formula & system & theory & charge on Sc in the first product from Hirshfeld population analysis [e] & d(C–H) of the new bond in the second product [angstrom] & BO_Mayer(C–H) of the new bond in product 2 & net charge on C in the second product from Hirshfeld population analysis [e] \\
\hline
gas-phase abstraction Sc(Me-amd)3 + CH3 → Sc(CH3NC(CH2)NCH3)(Me-amd)2 + CH4 & Me-amd: N,N'-dimethylacetamidinate & ωB97X-D3(BJ) & 0.52 & 1.10 & 1.00 & -0.17 \\